β-Si<sub>3</sub>N<sub>4</sub>(0001) with 6.0 OH/nm² and 6.0 NH/nm², (cyclopentadienyl)trimethoxohafnium adsorbed, 1.50 nm² supercell by r²SCAN+rVV10 (remark: not checked against measurements; the slab has a lower form) => molecular adsorption energy (negative if bound) -1.26 eV